{"compound": "indium gallium oxide (amorphous, 1 In per 2 Ga)", "system": "O atom (bonded to 1 In and 2 Ga; 2.86 Å from the defect) at an O vacancy holding one H (charge +1; as H on metal; the missing O was bonded to 3 Ga; nearest metals Ga at 1.7 Å, Ga at 1.9 Å, Ga at 2.2 Å, In at 3.2 Å and Ga at 3.7 Å)", "method": "r²SCAN", "remark": "such values missed their lab check; a learned potential made the glass; includes a lasting rearrangement of the glass", "quadrupole coupling C_Q of ¹⁷O [MHz]": 4.64, "field-gradient asymmetry η": 0.60}
{"compound": "indium gallium oxide (amorphous, 1 In per 5 Ga)", "system": "O atom (bonded to 3 Ga; 2.86 Å from the defect) at an O vacancy holding one H (charge -1; as H on metal; the missing O was bonded to 3 Ga; nearest metals Ga at 1.4 Å, Ga at 1.9 Å, Ga at 2.0 Å, Ga at 3.2 Å and Ga at 3.5 Å)", "method": "r²SCAN", "remark": "such values missed their lab check; a learned potential made the glass; metals trap two of the electrons, and in HSE06 such forms are almost never as stable as charge +1", "quadrupole coupling C_Q of ¹⁷O [MHz]": 5.26, "field-gradient asymmetry η": 0.46}
{"compound": "gallium zinc oxide (amorphous, 1 Ga per 2 Zn)", "system": "O atom (bonded to 1 Ga and 2 Zn; 3.24 Å from the defect) at an O vacancy holding one H (charge +1; as H on metal; the missing O was bonded to 1 Ga and 3 Zn; nearest metals Ga at 1.8 Å, Zn at 2.0 Å, Zn at 2.3 Å, Zn at 3.1 Å and Ga at 3.4 Å)", "method": "r²SCAN", "remark": "such values missed their lab check; a learned potential made the glass; includes a lasting rearrangement of the glass", "quadrupole coupling C_Q of ¹⁷O [MHz]": 6.66, "field-gradient asymmetry η": 0.08}
{"compound": "amorphous In-Ga-Zn oxide (In:Ga:Zn = 10:1:1)", "system": "O atom (bonded to 3 In and 1 Ga; 2.75 Å from the defect) at an O vacancy with one H 2.5 Å away (charge -1; as H on metal; the missing O was bonded to 3 In and 1 Ga; the metals nearest to the vacant site are Ga at 1.6 Å, In at 2.1 Å, In at 2.2 Å, In at 2.4 Å and In at 3.6 Å)", "method": "r²SCAN", "remark": "such values missed their lab check; a learned potential made the glass; the structure isn't a minimum in HSE06; metals trap two of the electrons, and in HSE06 such forms are almost never as stable as charge +1", "quadrupole coupling C_Q of ¹⁷O [MHz]": 2.68, "field-gradient asymmetry η": 0.57}